## Mg₄As₂S(310) surface [I4̄2d, no. 122]
DFT-r2SCAN results
remark: perhaps lowered by a distortion
E_surf: 0.6 J/m²

## B [Pnnm, no. 58], Mg_{B} defect
r²SCAN, against HSE06's band edges results
donor level below the CBM: 0.56 eV
deepest defect transition level, from the nearer of the VBM and CBM: 0.84 eV

## double perovskite DyBa₂SbO₆
DFT-r2SCAN results
calculated density: 7.25 g/cc
signed distance to the hull of all other phases (positive above): -111 meV/atom
experiment: density 7.259 g/cm³ (cubic)

## SnBeCu₂S₄ [I4̄, no. 82]
DFT-HSE06 results
calculated smallest direct gap: 1.77 eV

## Al₃Mn₄Ti₂ [P3̄m1, no. 164]
DFT-r2SCAN results
ΔE for the lowest-energy site swap of two unlike atoms: 0.42 eV

## perovskite CoSrO₃
r²SCAN, with faces that a learned potential relaxed and DFT didn't results
formation energy of a 5 nm nanoparticle from MLIP-relaxed slabs (no DFT relaxation): -1.858 eV per atom

## Ca₅SrO₆(101̄4) surface [P3̄m1, no. 164]
DFT-r2SCAN results
ionization potential: 4.1 eV

## AlTi₂Si₃ [Amm2, no. 38]
DFT-r2SCAN results
bulk modulus B0: 133 GPa

## monoclinic Bi₂O₃
DFT-r2SCAN results
high-frequency dielectric constant ε∞ (r2SCAN): 5.92

## Co₅B₁₆ [Pmma, no. 51]
DFT-r2SCAN results
calculated density: 5.17 g/cc
signed distance to the hull of all other phases (positive above): 30 meV/atom
cohesive energy Ec: 5.95 eV per atom
density of states at the Fermi energy: 0.20 per eV per atom

## CaSeO₃ [P2₁/c, no. 14]
DFT-r2SCAN results
formation enthalpy: -2.0 eV per atom

## Ga₄Co₃Mn [P4/mmm, no. 123]
DFT-r2SCAN results
magnetic moment: 0.3 μB per atom

## ZnLiAsO₄ [R3, no. 146]
r²SCAN+rVV10 results
volume: 13 Å3/atom

## Be₃Ta₂(101̄1) surface [P3̄m1, no. 164]
DFT-r2SCAN results
E_surf: 2.8 J/m²

## Sn5(AsO4)3F [P63/m]
DFT-r2SCAN results
magnetic moment: 0.0 μB per atom

## ScZrAu4 [P4/mmm]
DFT-r2SCAN results
magnetic moment: 0.0 μB per atom